TaMoS2Se2 (Pmc21), sheet, 1 layer; rVV10; cleaving energy 0.46 J/m2
WSTe (R3m), sheet, 2-layer stack; rVV10; cleaving energy 0.47 J/m2
ordered SnS₀.₅Se₁.₅ (P1̄), sheet, 1-layer-thick film; r²SCAN+D3(BJ); cleaving energy 0.27 J/m2
MgPbBr4 (P2/m), sheet, 1 layer; rVV10; cleaving energy 0.23 J/m2